Lu3AlC2F4 (space group Cm); r2SCAN; mean distance to the nearest neighbour 2.187 Å; lattice constant b 3.420 Å; lattice constant c 5.999 Å; β of the conventional cell 113.6 °
rock-salt ScN (space group Fm3̄m, No. 225), +4.5% uniaxial strain along [111], other dimensions held; HSE06; mean distance to the nearest neighbour 2.279 Å; shortest distance from N to its first shell of neighbours 2.279 Å; longest distance from N to its first shell of neighbours 2.279 Å
RaMgPH (space group P3m1), +1% biaxial strain in the (0001) plane, other dimensions held; r2SCAN; mean distance to the nearest neighbour 2.280 Å; shortest distance from Mg to its first shell of neighbours 1.906 Å; longest distance from Mg to its first shell of neighbours 1.906 Å
CuAuF₆ (space group R3̄, No. 148), +1.5% shear strain between [0001] and [11-20]; r2SCAN; mean distance to the nearest neighbour 1.950 Å; shortest distance from Cu to its first shell of neighbours 1.939 Å; longest distance from Cu to its first shell of neighbours 1.947 Å